RPBE gives P segregant at the N-terminated Cu(111)/TiN(111) coincidence interface (1 solute per 0.66 nm², 4:3 surface unit cell match, twist angle 30°, TiN strain -2.4% and -2.4%) (remark: the same calculation in r2SCAN missed its lab check; an idealized interface, with no sites tried inside the TiN) a free-surface minus interface segregation energy per solute atom (Rice-Wang, negative = embrittling), with the solute on the TiN fracture surface of -1.32 eV.

r²SCAN predicts that P at the Ir(111)‖3C-SiC(111) coincidence interface, SiC being Si-terminated (1 solute per 0.77 nm², 4:3 surface unit cell match, twist angle 30°, SiC strain 1.9% and 1.9%) (remark: this method missed its lab check; an idealized interface, with no sites tried inside the SiC; the conductor would break within itself first; includes a transfer of charge that parted faces wouldn't have) has a free-surface minus interface segregation energy per solute atom (Rice-Wang, negative = embrittling), with the solute on the SiC fracture surface of -1.71 eV and a ΔW_sep/A, solute on the SiC fracture surface of -0.36 J m⁻².

r²SCAN gives chlorine substituted for molybdenum at the (112)[1-10] symmetrical tilt grain boundary in C11b-structured MoSi2 (solute coverage of one atom per 0.82 nm²) (remark: not checked against measurements) a Rice-Wang embrittlement energy per solute atom, signed negative for embrittlers and positive for cohesion enhancers, solute not redistributed after cleavage of -4.78 eV, a W_sep(segregated) − W_sep(clean), as-cleaved solute position of -0.94 J m⁻² and an E_seg^FS (substitutional in bulk MoSi2 → as-cleaved surface site, negative = bound) of -6.91 eV.

GGA-PBEsol predicts that interfacial C in coherently matched Ir(111)/Ru(0001) (area per solute 0.77 nm², surface cell ratio 1:1, relative rotation 0°, residual Ru strain 0.5% / 0.5%) (remark: the same calculation in r2SCAN missed its lab check; an idealized interface, with no sites tried inside the Ru; the conductor would break within itself first) has an effect of solute on work of separation, per solute atom, Rice-Wang (positive = cohesion-enhancing, negative = embrittling), Ru-side fracture surface carrying the solute of -2.07 eV.

GGA-PBEsol predicts that interstitial C at the coincidence interface of B20 CoSi(001) with Ti-terminated TiN(111) (one solute atom per 1.15 nm², matched at 6:15 surface cells, rotated by 0°, TiN strained by 1.5% and -2.4%) (remark: the same calculation in r2SCAN missed its lab check; an idealized interface, with no sites tried inside the TiN; the interface was relaxed in a higher electronic state; the conductor would break within itself first) has a free-surface minus interface segregation energy per solute atom (Rice-Wang, negative = embrittling), with the solute on the CoSi fracture surface of 1.36 eV.

GGA-PBEsol predicts that S substituting for Si at the coincidence interface of B20 CoSi(001) with Ta-terminated WC-type TaN(0001) (one solute atom per 1.54 nm², matched at 8:21 surface cells, rotated by 0°, TaN strained by -0.5% and -1.5%) (remark: the same calculation in r2SCAN missed its lab check; an idealized interface, with no sites tried inside the TaN; the interface was relaxed in a higher electronic state; the conductor would break within itself first) has a free-surface minus interface segregation energy per solute atom (Rice-Wang, negative = embrittling), with the solute on the TaN fracture surface of -1.26 eV.

GGA-PBEsol predicts that Co in the Σ5 (001) twist grain boundary of FCC Rh (solute coverage of one atom per 0.72 nm²) (remark: only its sign in r2SCAN was checked against measurements) has a change in Griffith work of interfacial separation per solute atom (Rice-Wang, negative if embrittling), solute at the energetically preferred site on either fracture surface of 0.12 eV.

RPBE gives rhenium at the Σ9 (221)[1-10] symmetric tilt grain boundary in bcc molybdenum (solute coverage of one atom per 0.89 nm²) (remark: only its sign in r2SCAN was checked against measurements) a Rice-Wang embrittlement energy per solute atom, signed negative for embrittlers and positive for cohesion enhancers, solute not redistributed after cleavage of 0.67 eV.